DFT results

C11b molybdenum disilicide, O_i^×, 27-atom supercell | DFT (PBEsol) | displacement d_max of the most displaced host atom: 0.260 angstrom